{"formula": "TiPtSe4", "sg": "P-3m1, no. 164", "case": "neutral vacancy on the Se sublattice (V_Se) (next to 3 Pt), 24-atom cell", "xc": "PBE+D3(BJ)", "mean density of states in a window of roughly ±0.4 eV centred on EF [states/eV per atom]": 0.385}
{"formula": "ordered PtGe0.25Si0.75", "sg": "Pm, no. 6", "case": "Sb-for-Si substitution (Sb_Si) (site 3 of 3), 1 in 12", "xc": "PBE", "mean density of states in a window of roughly ±0.4 eV centred on EF [states/eV per atom]": 0.279}
{"formula": "ordered Hf0.5Zr0.5TaSi2", "sg": "Pmm2, no. 25", "case": "Nb-for-Ta substitution (Nb_Ta) (site 1 of 2), under +2% of biaxial strain in the (001) plane ({10-10} on the underlying hexagonal axes), 25% Nb", "xc": "rev-vdW-DF2", "mean density of states in a window of roughly ±0.4 eV centred on EF [states/eV per atom]": 0.492}
{"formula": "SrZn2AsSb", "sg": "P3m1, no. 156", "xc": "PBE+D3(BJ)", "mean density of states in a window of roughly ±0.4 eV centred on EF [states/eV per atom]": 0.053}
{"formula": "Ge7Si", "sg": "R3", "xc": "PBE", "remark": "doubtful", "mean density of states in a window of roughly ±0.4 eV centred on EF [states/eV per atom]": 0.188}
{"formula": "L11 NiCu", "xc": "PBEsol", "remark": "doubtful", "mean density of states in a window of roughly ±0.4 eV centred on EF [states/eV per atom]": 0.925}
{"formula": "VOCl", "case": "sheet", "xc": "PBE", "mean density of states in a window of roughly ±0.4 eV centred on EF [states/eV per atom]": 0.729, "spin polarization near EF [%]": 99.98, "highest spin magnetic moment among all atomic sites [Bohr magnetons]": 1.507}
{"formula": "SnSb2S2Te2", "sg": "R-3m, no. 166", "xc": "r2SCAN+rVV10", "remark": "doubtful: the average over energy may be far from the value at the Fermi level itself, and can even change the other way", "mean density of states in a window of roughly ±0.4 eV centred on EF [states/eV per atom]": 0.351}
{"formula": "Ta3MoSe8", "sg": "Cm", "case": "P substituting for Se (site 7 of 8), 6.25% P", "xc": "r2SCAN", "remark": "doubtful: the cells may differ in a second way, such as a distortion that only some of them made, so their differences needn't come from the stated change", "mean density of states in a window of roughly ±0.4 eV centred on EF [states/eV per atom]": 0.492}
{"formula": "CuPt-type GaAs0.5Sb0.5", "case": "Ge-for-As substitution (Ge_As), 1 in 7", "xc": "r2SCAN", "mean density of states in a window of roughly ±0.4 eV centred on EF [states/eV per atom]": 0.126}
{"formula": "Ca3Hg3AsP2", "sg": "P-62m", "xc": "PBE", "mean density of states in a window of roughly ±0.4 eV centred on EF [states/eV per atom]": 0.395}
{"formula": "WC-type TaAs", "case": "C-for-As substitution (C_As), under +1.5% of biaxial strain in the (0001) plane, 12.5% C", "xc": "PW91", "mean density of states in a window of roughly ±0.4 eV centred on EF [states/eV per atom]": 0.349}
{"formula": "B2 CuZn", "xc": "MS2", "mean density of states in a window of roughly ±0.4 eV centred on EF [states/eV per atom]": 0.240}
{"formula": "NbWS2Se2", "sg": "P-6m2, no. 187", "case": "Br-for-S substitution (Br_S), 1 in 8", "xc": "LAK", "mean density of states in a window of roughly ±0.4 eV centred on EF [states/eV per atom]": 0.415}
{"formula": "Pd5CaSe", "sg": "P4/mmm, no. 123", "xc": "PBEsol", "mean density of states in a window of roughly ±0.4 eV centred on EF [states/eV per atom]": 0.366}
{"formula": "C49 TiSi2", "sg": "Cmcm, no. 63", "case": "Sb-for-Si substitution (Sb_Si) (12-fold site), 25% Sb", "xc": "PBEsol+SOC", "mean density of states in a window of roughly ±0.4 eV centred on EF [states/eV per atom]": 0.556}